Simulation summary

With PBE0-D4//rev-vdW-DF2, we obtain for SnBr4 in the solid state (crystalline molecular solid, P21/c symmetry, primitive-cell Z = 4) (remark: the same calculation in rev-vdW-DF2 missed its lab check on differences between like compounds; melting and decomposition are ignored) a log10 of the vapor pressure in Pa (-25 °C) of -1.4, a log10 of the vapor pressure in Pa (25 °C) of 1.1, a log10 of the vapor pressure in Pa (75 °C) of 2.9 and a sublimation temperature at a vapor pressure of 1 Torr of 325 K.
With rev-vdW-DF2, we obtain for solid Sn(OCH2tBu)2 (molecules joined by long bonds, space group P1, 2 formula units per primitive cell) (remark: this method missed its lab check on differences between like compounds; melting and decomposition are ignored; this method overstates metal-organics' vapor pressures, on average over tenfold; the molecule's bonding changes as it leaves the crystal; this functional's sublimation energies depend on the pseudopotentials) a log10 of the vapor pressure in Pa (25 °C) of -10.9, a log10 of the vapor pressure in Pa (225 °C) of 0.8, a log10 of the vapor pressure in Pa (275 °C) of 2.4, a log10 of the vapor pressure in Pa (325 °C) of 3.7 and a sublimation temperature at a vapor pressure of 1 Torr of 540 K.
With PBE0-D4//rev-vdW-DF2, we obtain for solid Y2(C4H14NSi2)6 (C4H14NSi2 has SMILES C[SiH](C)[N-][SiH](C)C) (crystalline molecular solid, P-1 symmetry, primitive-cell Z = 2) (remark: the same calculation in rev-vdW-DF2 missed its lab check on differences between like compounds; melting and decomposition are ignored; this method overstates metal-organics' vapor pressures, on average over tenfold) a log10 of the vapor pressure in Pa (25 °C) of -4.3, a log10 of the vapor pressure in Pa (100 °C) of 1.1, a log10 of the vapor pressure in Pa (150 °C) of 3.6, a log10 of the vapor pressure in Pa (200 °C) of 5.6 and a sublimation temperature at a vapor pressure of 1 Torr of 392 K.
With PBE0-D4//rev-vdW-DF2, we obtain for solid Sn(Me)3(OH) (chain structure, space group P21, an ordered model of a disordered crystal) (remark: the same calculation in rev-vdW-DF2 missed its lab check on differences between like compounds; melting and decomposition are ignored; this method overstates metal-organics' vapor pressures, on average over tenfold) a log10 of the vapor pressure in Pa (0 °C) of 0.1, a log10 of the vapor pressure in Pa (25 °C) of 1.5, a log10 of the vapor pressure in Pa (50 °C) of 2.6, a log10 of the vapor pressure in Pa (100 °C) of 4.4 and a sublimation temperature at a vapor pressure of 1 Torr of 312 K.
Calculations on solid Al2(NEt2)2H4 (molecular crystal, space group P21/c, 2 formula units per primitive cell) with PBE0-D4//rev-vdW-DF2 (remark: the same calculation in rev-vdW-DF2 missed its lab check on differences between like compounds; melting and decomposition are ignored; this method overstates metal-organics' vapor pressures, on average over tenfold; a very soft mode may overstate the entropy and pressure) yield a log10 of the vapor pressure in Pa (25 °C) of 1.5, a log10 of the vapor pressure in Pa (50 °C) of 2.6, a log10 of the vapor pressure in Pa (100 °C) of 4.3, a log10 of the vapor pressure in Pa (150 °C) of 5.6 and a sublimation temperature at a vapor pressure of 1 Torr of 312 K.
With rev-vdW-DF2, we obtain for solid In2(C2H7N2)2(Me)4 (C2H7N2 has SMILES CN(C)[NH-]) (molecular crystal, space group P-1, 1 formula unit per primitive cell, hypothetical packing copied from the Ga analogue) (remark: this method missed its lab check on differences between like compounds; melting and decomposition are ignored; this method overstates metal-organics' vapor pressures, on average over tenfold; the real compound may be bridged, and far less volatile; this functional's sublimation energies depend on the pseudopotentials) a log10 of the vapor pressure in Pa (0 °C) of -1.1, a log10 of the vapor pressure in Pa (25 °C) of 0.4, a log10 of the vapor pressure in Pa (50 °C) of 1.7, a log10 of the vapor pressure in Pa (100 °C) of 3.8 and a sublimation temperature at a vapor pressure of 1 Torr of 331 K.
With r2SCAN-D4//rev-vdW-DF2, we obtain for solid Ni(C4H11NO)(acac)2 (C4H11NO has SMILES CN(C)CCO) (crystalline molecular solid, P-1 symmetry, primitive-cell Z = 2) (remark: the same calculation in rev-vdW-DF2 missed its lab check on differences between like compounds; melting and decomposition are ignored; this method overstates metal-organics' vapor pressures, on average over tenfold) a log10 of the vapor pressure in Pa (25 °C) of -5.2, a log10 of the vapor pressure in Pa (125 °C) of 1.0, a log10 of the vapor pressure in Pa (175 °C) of 3.0, a log10 of the vapor pressure in Pa (225 °C) of 4.6 and a sublimation temperature at a vapor pressure of 1 Torr of 425 K.
With PBE0-D4//rev-vdW-DF2, we obtain for solid In2(C2H6NO)2(Me)4 (C2H6NO has SMILES CN(C)[O-]) (hypothetical molecular crystal isostructural with its gallium counterpart, space group P21/c, 2 formula units per primitive cell) (remark: the same calculation in rev-vdW-DF2 missed its lab check on differences between like compounds; melting and decomposition are ignored; this method overstates metal-organics' vapor pressures, on average over tenfold; the real compound may be bridged, and far less volatile) a log10 of the vapor pressure in Pa (25 °C) of 0.4, a log10 of the vapor pressure in Pa (75 °C) of 2.8, a log10 of the vapor pressure in Pa (125 °C) of 4.5 and a sublimation temperature at a vapor pressure of 1 Torr of 333 K.
Calculations on solid Al(C3H9As)Cl3 (C3H9As has SMILES C[As](C)C) (molecular crystal, space group P21/m, 2 formula units per primitive cell, hypothetical packing copied from the Ga analogue) with rev-vdW-DF2 (remark: this method missed its lab check on differences between like compounds; melting and decomposition are ignored; this method overstates metal-organics' vapor pressures, on average over tenfold; this functional's sublimation energies depend on the pseudopotentials) yield a log10 of the vapor pressure in Pa (25 °C) of -1.8, a log10 of the vapor pressure in Pa (50 °C) of -0.4, a log10 of the vapor pressure in Pa (100 °C) of 1.8, a log10 of the vapor pressure in Pa (150 °C) of 3.4 and a sublimation temperature at a vapor pressure of 1 Torr of 383 K.
With rev-vdW-DF2, we obtain for solid Zn(hmds)2 (crystalline molecular solid, P21/c symmetry, primitive-cell Z = 4) (remark: this method missed its lab check on differences between like compounds; melting and decomposition are ignored; this method overstates metal-organics' vapor pressures, on average over tenfold; a very soft mode may overstate the entropy and pressure; this functional's sublimation energies depend on the pseudopotentials) a log10 of the vapor pressure in Pa (25 °C) of -0.9, a log10 of the vapor pressure in Pa (75 °C) of 1.9, a log10 of the vapor pressure in Pa (125 °C) of 4.0 and a sublimation temperature at a vapor pressure of 1 Torr of 352 K.
With rev-vdW-DF2, we obtain for solid Al2(C6H11O)2Cl4 (C6H11O has SMILES [O-]C1CCCCC1) (molecular crystal in the P-1 structure, primitive cell of 1 formula unit) (remark: this method missed its lab check on differences between like compounds; melting and decomposition are ignored; this method overstates metal-organics' vapor pressures, on average over tenfold; this functional's sublimation energies depend on the pseudopotentials) a log10 of the vapor pressure in Pa (25 °C) of -6.9, a log10 of the vapor pressure in Pa (150 °C) of 0.4, a log10 of the vapor pressure in Pa (200 °C) of 2.2, a log10 of the vapor pressure in Pa (250 °C) of 3.7 and a sublimation temperature at a vapor pressure of 1 Torr of 471 K.
Calculations on solid Cr(C8H10)(CO)3 (C8H10 has SMILES Cc1cccc(C)c1) (crystalline molecular solid, P21/m symmetry, primitive-cell Z = 2) with r2SCAN+rVV10//rev-vdW-DF2 (remark: the same calculation in rev-vdW-DF2 missed its lab check on differences between like compounds; melting and decomposition are ignored) yield a log10 of the vapor pressure in Pa (25 °C) of -2.8, a log10 of the vapor pressure in Pa (50 °C) of -1.3, a log10 of the vapor pressure in Pa (100 °C) of 1.0, a log10 of the vapor pressure in Pa (150 °C) of 2.7 and a sublimation temperature at a vapor pressure of 1 Torr of 405 K.
With r2SCAN-D4//rev-vdW-DF2, we obtain for solid In(iPr-amd)2Cl (molecular crystal, space group C2/c, 2 formula units per primitive cell) (remark: the same calculation in rev-vdW-DF2 missed its lab check on differences between like compounds; melting and decomposition are ignored; this method overstates metal-organics' vapor pressures, on average over tenfold) a log10 of the vapor pressure in Pa (25 °C) of -3.1, a log10 of the vapor pressure in Pa (125 °C) of 2.4, a log10 of the vapor pressure in Pa (175 °C) of 4.2, a log10 of the vapor pressure in Pa (225 °C) of 5.6 and a sublimation temperature at a vapor pressure of 1 Torr of 392 K.
With r2SCAN-D4//rev-vdW-DF2, we obtain for Cu(OAc) in the solid state (chain structure, P21/m, Z = 4 (primitive cell)) (remark: the same calculation in rev-vdW-DF2 missed its lab check on differences between like compounds; melting and decomposition are ignored; this method overstates metal-organics' vapor pressures, on average over tenfold; a free molecule has an imaginary mode) a log10 of the vapor pressure in Pa (25 °C) of -10.9, a log10 of the vapor pressure in Pa (150 °C) of -3.1, a log10 of the vapor pressure in Pa (200 °C) of -1.2, a log10 of the vapor pressure in Pa (250 °C) of 0.4 and a sublimation temperature at a vapor pressure of 1 Torr of 594 K.
Calculations on SiH3I in the solid state (crystalline molecular solid, P21/c symmetry, primitive-cell Z = 4) with r2SCAN+rVV10//rev-vdW-DF2 (remark: the same calculation in rev-vdW-DF2 missed its lab check on differences between like compounds; melting and decomposition are ignored) yield a log10 of the vapor pressure in Pa (-100 °C) of 0.7, a log10 of the vapor pressure in Pa (-50 °C) of 3.5, a log10 of the vapor pressure in Pa (0 °C) of 5.2, a log10 of the vapor pressure in Pa (25 °C) of 5.8 and a sublimation temperature at a vapor pressure of 1 Torr of 196 K.
With r2SCAN-D4//rev-vdW-DF2, we obtain for W4Cl16S4 in the solid state (crystalline molecular solid, P21/c symmetry, primitive-cell Z = 2) (remark: the same calculation in rev-vdW-DF2 missed its lab check on differences between like compounds; melting and decomposition are ignored) a log10 of the vapor pressure in Pa (0 °C) of 1.4, a log10 of the vapor pressure in Pa (25 °C) of 2.5, a log10 of the vapor pressure in Pa (50 °C) of 3.5, a log10 of the vapor pressure in Pa (100 °C) of 5.0 and a sublimation temperature at a vapor pressure of 1 Torr of 289 K.
With r2SCAN+rVV10//rev-vdW-DF2, we obtain for solid Al(C17H32N3)(Me)2 (C17H32N3 has SMILES CCN(CC)C(=NC1CCCCC1)[N-]C1CCCCC1) (molecular crystal, space group C2/c, 2 formula units per primitive cell) (remark: the same calculation in rev-vdW-DF2 missed its lab check on differences between like compounds; melting and decomposition are ignored) a log10 of the vapor pressure in Pa (25 °C) of -6.9, a log10 of the vapor pressure in Pa (150 °C) of 0.3, a log10 of the vapor pressure in Pa (200 °C) of 2.1, a log10 of the vapor pressure in Pa (250 °C) of 3.6 and a sublimation temperature at a vapor pressure of 1 Torr of 473 K.
Calculations on Co2(CO)8 in the solid state (crystalline molecular solid, P21/m symmetry, primitive-cell Z = 4) with rev-vdW-DF2 (remark: this method missed its lab check on differences between like compounds; melting and decomposition are ignored; this method overstates metal-organics' vapor pressures, on average over tenfold; this functional's sublimation energies depend on the pseudopotentials) yield a log10 of the vapor pressure in Pa (-50 °C) of -1.7, a log10 of the vapor pressure in Pa (0 °C) of 1.8, a log10 of the vapor pressure in Pa (25 °C) of 3.1, a log10 of the vapor pressure in Pa (50 °C) of 4.2 and a sublimation temperature at a vapor pressure of 1 Torr of 279 K.
Calculations on solid MoF6 (molecular crystal, space group Pnma, 4 formula units per primitive cell) with PBE0-D4//rev-vdW-DF2 (remark: the same calculation in rev-vdW-DF2 missed its lab check on differences between like compounds; melting and decomposition are ignored; the volume may be wrong, to judge by measurements) yield a log10 of the vapor pressure in Pa (-175 °C) of -4.6, a log10 of the vapor pressure in Pa (-125 °C) of 1.5, a log10 of the vapor pressure in Pa (-75 °C) of 4.5, a log10 of the vapor pressure in Pa (25 °C) of 7.4 and a sublimation temperature at a vapor pressure of 1 Torr of 156 K.
Calculations on solid Cu2(C9H19N2O)2 (C9H19N2O has SMILES CCOC(=NC(C)C)[N-]C(C)C) (molecular crystal, space group P21/c, 2 formula units per primitive cell) with r2SCAN-D4//rev-vdW-DF2 (remark: the same calculation in rev-vdW-DF2 missed its lab check on differences between like compounds; melting and decomposition are ignored; this method overstates metal-organics' vapor pressures, on average over tenfold; a very soft mode may overstate the entropy and pressure) yield a log10 of the vapor pressure in Pa (25 °C) of -3.3, a log10 of the vapor pressure in Pa (100 °C) of 1.5, a log10 of the vapor pressure in Pa (150 °C) of 3.7, a log10 of the vapor pressure in Pa (200 °C) of 5.5 and a sublimation temperature at a vapor pressure of 1 Torr of 386 K.
With rev-vdW-DF2, we obtain for solid Ga(PMe3)H3 (crystalline molecular solid, P21/m symmetry, primitive-cell Z = 2) (remark: this method missed its lab check on differences between like compounds; melting and decomposition are ignored; this method overstates metal-organics' vapor pressures, on average over tenfold; this functional's sublimation energies depend on the pseudopotentials) a log10 of the vapor pressure in Pa (-25 °C) of -0.7, a log10 of the vapor pressure in Pa (25 °C) of 2.0, a log10 of the vapor pressure in Pa (75 °C) of 3.8 and a sublimation temperature at a vapor pressure of 1 Torr of 302 K.
Calculations on solid Ga(C2H6Se)Cl3 (C2H6Se has SMILES C[Se]C) (molecular crystal, space group Pbcm, 4 formula units per primitive cell) with r2SCAN-D4//rev-vdW-DF2 (remark: the same calculation in rev-vdW-DF2 missed its lab check on differences between like compounds; melting and decomposition are ignored; this method overstates metal-organics' vapor pressures, on average over tenfold) yield a log10 of the vapor pressure in Pa (25 °C) of -0.5, a log10 of the vapor pressure in Pa (50 °C) of 0.8, a log10 of the vapor pressure in Pa (100 °C) of 2.8, a log10 of the vapor pressure in Pa (150 °C) of 4.3 and a sublimation temperature at a vapor pressure of 1 Torr of 355 K.
With r2SCAN+rVV10//rev-vdW-DF2, we obtain for solid Mo(C5H5)(CF3)(CO)3 (CF3 has SMILES F[C-](F)F) (molecular crystal, space group P1, 1 formula unit per primitive cell) (remark: the same calculation in rev-vdW-DF2 missed its lab check on differences between like compounds; melting and decomposition are ignored) a log10 of the vapor pressure in Pa (25 °C) of -1.7, a log10 of the vapor pressure in Pa (75 °C) of 0.7, a log10 of the vapor pressure in Pa (125 °C) of 2.6 and a sublimation temperature at a vapor pressure of 1 Torr of 384 K.
With rev-vdW-DF2, we obtain for solid Sn(PMe3)2Cl4 (crystalline molecular solid, P21/c symmetry, primitive-cell Z = 2) (remark: this method missed its lab check on differences between like compounds; melting and decomposition are ignored; this method overstates metal-organics' vapor pressures, on average over tenfold; a very soft mode may overstate the entropy and pressure; this functional's sublimation energies depend on the pseudopotentials) a log10 of the vapor pressure in Pa (25 °C) of -9.3, a log10 of the vapor pressure in Pa (200 °C) of 0.5, a log10 of the vapor pressure in Pa (250 °C) of 2.1, a log10 of the vapor pressure in Pa (300 °C) of 3.4 and a sublimation temperature at a vapor pressure of 1 Torr of 523 K.
With rev-vdW-DF2, we obtain for solid Ga(C3H9As)Br3 (C3H9As has SMILES C[As](C)C) (molecular crystal, space group P21/m, 2 formula units per primitive cell) (remark: this method missed its lab check on differences between like compounds; melting and decomposition are ignored; this method overstates metal-organics' vapor pressures, on average over tenfold; this functional's sublimation energies depend on the pseudopotentials) a log10 of the vapor pressure in Pa (25 °C) of -3.5, a log10 of the vapor pressure in Pa (100 °C) of 0.4, a log10 of the vapor pressure in Pa (150 °C) of 2.2, a log10 of the vapor pressure in Pa (200 °C) of 3.6 and a sublimation temperature at a vapor pressure of 1 Torr of 421 K.
Calculations on solid Sc(hfac)3 (hypothetical molecular crystal isostructural with its molybdenum counterpart, space group P-3, 6 formula units per primitive cell) with r2SCAN+rVV10//rev-vdW-DF2 (remark: the same calculation in rev-vdW-DF2 missed its lab check on differences between like compounds; melting and decomposition are ignored; a very soft mode may overstate the entropy and pressure) yield a log10 of the vapor pressure in Pa (0 °C) of -7.2, a log10 of the vapor pressure in Pa (25 °C) of -4.7, a log10 of the vapor pressure in Pa (50 °C) of -2.6, a log10 of the vapor pressure in Pa (100 °C) of 0.7 and a sublimation temperature at a vapor pressure of 1 Torr of 399 K.
Calculations on Ti(NO3)4 in the solid state (crystalline molecular solid, P21/c symmetry, primitive-cell Z = 4) with r2SCAN+rVV10//rev-vdW-DF2 (remark: the same calculation in rev-vdW-DF2 missed its lab check on differences between like compounds; melting and decomposition are ignored) yield a log10 of the vapor pressure in Pa (-50 °C) of -5.1, a log10 of the vapor pressure in Pa (0 °C) of -1.3, a log10 of the vapor pressure in Pa (25 °C) of 0.1, a log10 of the vapor pressure in Pa (50 °C) of 1.3 and a sublimation temperature at a vapor pressure of 1 Torr of 343 K.
Calculations on solid Rh2(C11H19N2)4 (C11H19N2 has SMILES CC(C)(C)c1cc(C(C)(C)C)[n-]n1) (molecular crystal, space group C2/c, 2 formula units per primitive cell) with r2SCAN+rVV10//rev-vdW-DF2 (remark: the same calculation in rev-vdW-DF2 missed its lab check on differences between like compounds; melting and decomposition are ignored) yield a log10 of the vapor pressure in Pa (25 °C) of -13.7, a log10 of the vapor pressure in Pa (250 °C) of 0.0, a log10 of the vapor pressure in Pa (300 °C) of 1.6, a log10 of the vapor pressure in Pa (350 °C) of 2.9 and a sublimation temperature at a vapor pressure of 1 Torr of 592 K.
With PBE0-D4//rev-vdW-DF2, we obtain for solid Zr(C6H10NO2)2(OtBu)2 (C6H10NO2 has SMILES CC([O-])=CC(=O)N(C)C) (hypothetical molecular crystal isostructural with its titanium counterpart, space group C2/c, 2 formula units per primitive cell) (remark: the same calculation in rev-vdW-DF2 missed its lab check on differences between like compounds; melting and decomposition are ignored; this method overstates metal-organics' vapor pressures, on average over tenfold) a log10 of the vapor pressure in Pa (25 °C) of -1.0, a log10 of the vapor pressure in Pa (75 °C) of 2.2, a log10 of the vapor pressure in Pa (125 °C) of 4.7, a log10 of the vapor pressure in Pa (175 °C) of 6.5 and a sublimation temperature at a vapor pressure of 1 Torr of 346 K.
Calculations on solid Sn(dmae)2 (molecular crystal, space group Aea2, 2 formula units per primitive cell) with rev-vdW-DF2 (remark: this method missed its lab check on differences between like compounds; melting and decomposition are ignored; this method overstates metal-organics' vapor pressures, on average over tenfold; this functional's sublimation energies depend on the pseudopotentials) yield a log10 of the vapor pressure in Pa (25 °C) of -1.1, a log10 of the vapor pressure in Pa (50 °C) of 0.1, a log10 of the vapor pressure in Pa (100 °C) of 2.1, a log10 of the vapor pressure in Pa (150 °C) of 3.6 and a sublimation temperature at a vapor pressure of 1 Torr of 373 K.
With r2SCAN+rVV10//rev-vdW-DF2, we obtain for solid Ru(C6H4N)(C5H5) (C6H4N has SMILES [N-]=C=C1C=CC=C1) (molecular crystal, space group P212121, 4 formula units per primitive cell, hypothetical packing copied from the Fe analogue) (remark: the same calculation in rev-vdW-DF2 missed its lab check on differences between like compounds; melting and decomposition are ignored) a log10 of the vapor pressure in Pa (25 °C) of -2.7, a log10 of the vapor pressure in Pa (50 °C) of -1.3, a log10 of the vapor pressure in Pa (100 °C) of 1.0, a log10 of the vapor pressure in Pa (150 °C) of 2.7 and a sublimation temperature at a vapor pressure of 1 Torr of 406 K.
With r2SCAN-D4//rev-vdW-DF2, we obtain for solid BBr3 (molecular crystal, space group P63/m, 2 formula units per primitive cell) (remark: the same calculation in rev-vdW-DF2 missed its lab check on differences between like compounds; melting and decomposition are ignored; the crystal's vibrations may need more k-points) a log10 of the vapor pressure in Pa (-100 °C) of 1.0, a log10 of the vapor pressure in Pa (-50 °C) of 3.7, a log10 of the vapor pressure in Pa (0 °C) of 5.4, a log10 of the vapor pressure in Pa (25 °C) of 6.0 and a sublimation temperature at a vapor pressure of 1 Torr of 191 K.